Computed values

## Al$_2$Se$_3$ (R3, no. 146)
DFT (PBEsol) results
unit cell dimension a: 6.646 angstrom
lattice parameter c: 19.08 angstrom